Computed values

aminated monoclinic HfO2(001), with 3.8 bridging NH2 and 3.8 bridging OH per nm², surface Hf atom (bonded to 5 O and N, and to F of the adsorbate; 1.1 Å below the adsorbate-free surface's top heavy atom; Hf-O 2.08 to 2.32 Å, Hf-N 2.23 Å, Hf-adsorbate F 1.97 Å) beside reacted ClF3 (split into ClF (with no bond to the surface) and 2 × F (on Hf)), coverage 0.95 per nm²
functional: r2SCAN ΔSCF on r2SCAN+rVV10 geometries
remark: its lab check passed, but had no case like this; the surface is metastable, as it has a lower form; other products may be lower; less sure for a transition metal in a compound
Hf 4f7/2 chemical shift referenced to the substrate's own Hf 4f7/2 line: 0.30 eV
initial-state part of BE(Hf 4f7/2) − BE(substrate Hf 4f7/2): 0.03 eV
final-state relaxation term in BE(Hf 4f7/2) − BE(substrate Hf 4f7/2): 0.27 eV